First-principles data

Formula & Symmetry & Case & Method & Formation energy per atom [eV atom⁻¹] & observed \\
\hline
Ca2YSi4 & P-4m2 & - & r2SCAN & -0.58 & - \\
Tl2Mn(H2P2O7)2·2H2O & P-1 & - & r2SCAN+U & -1.83 & - \\
AgI & #194 & - & r2SCAN+rVV10 & -0.24 & AgI (phase not stated): formation enthalpy = -61.84 kJ/mol (298 K) \\
NaCoSe & #51 & - & r2SCAN & -0.54 & - \\
LuAgIn & #189 & - & r2SCAN & -0.43 & - \\
NaH$_{3}$F$_{4}$ & #148 & - & r2SCAN+rVV10 & -2.07 & - \\
SiONH & #145 & - & HSE06 & -1.55 & - \\
AcCoO$_{3}$ & #221 & - & r2SCAN & -2.52 & - \\
NiU$_{3}$O$_{10}$ & #2 & - & r2SCAN+U & -3.07 & - \\
rutile PtO2 & P42/mnm & - & HSE06+D3 & -0.43 & PtO2 (phase not stated): formation enthalpy = -134 kJ/mol (298 K) \\
LiH$_{5}$TeO$_{6}$ & #1 & spin-unpolarized & r2SCAN+rVV10 & -1.24 & - \\
AgZn$_{2}$InS$_{4}$ & #7 & - & r2SCAN+rVV10 & -0.75 & - \\